Computed values

tetragonal Ge20 Si11 Sn1 (I-42m, #121), (001) facet
functional: DFT-r2SCAN
surface energy γ: 1.2 J/m²

Al2SiO5 (C2/m), (100) surface
functional: DFT-r2SCAN
surface energy γ: 0.8 J/m²

rhombohedral Ga2 Li2 Ni2 Si1 (R-3m, #166), (01-15) facet, treated as non-magnetic
functional: DFT-PBEsol
surface energy γ: 0.9 J/m²

LaMg3Sb3 (R-3), (11-26) surface
functional: r2SCAN+rVV10
surface energy γ: 0.7 J/m²

tetragonal Pb1 Pt8 (I4/mmm, #139), (101) facet
functional: DFT-r2SCAN
surface energy γ: 1.4 J/m²

rhombohedral Fe6 Ga1 (R-3m, #166), (10-10) facet
functional: DFT-r2SCAN
surface energy γ: 2.4 J/m²

hexagonal Hf2 Hg1 N3 Sc2 (P6_3/mmc, #194), (10-11) facet
functional: DFT (LDA)
surface energy γ: 1.9 J/m²

tetragonal Bi1 Li1 Mg1 O4 (P4_122, #91), (100) facet
functional: r2SCAN+rVV10
surface energy γ: 1.2 J/m²

orthorhombic Mo1 N3 Nb1 (Cmcm, #63), (131) facet
functional: DFT-r2SCAN
surface energy γ: 1.4 J/m²

TaMo5HTe8 (P-1), (010) surface
functional: DFT-r2SCAN
surface energy γ: 0.3 J/m²

monoclinic Bi1 Cu2 O3 (P2_1/m, #11), (001) facet
functional: r2SCAN+U+rVV10
surface energy γ: 0.3 J/m²

Be2BPN4 (I-4), (100) surface
functional: DFT-PBEsol
surface energy γ: 3.7 J/m²